Simulation summary

Compound, Case, Method, Remark, Excess stress per face along the cell's 5.10 Å edge (positive if tensile) [N/m], Excess stress per face perpendicular to the cell's 5.10 Å edge (positive if tensile) [N/m], Magnitude of the shear excess stress per face along the cell's 5.10 Å edge [N/m]
a free-standing (100) film of 8 cation layers cut from tetragonal (P42/nmc) Hf0.5Zr0.5O2, "indexed on a 3.6 × 3.6 × 5.2 Å cell, Hf and Zr in alternate planes, at -1.5% biaxial strain, bare", r2SCAN+rVV10, "not checked against measurements; the film left that phase as it relaxed, and what it became depends on the search", -7.13, 9.82, 0.07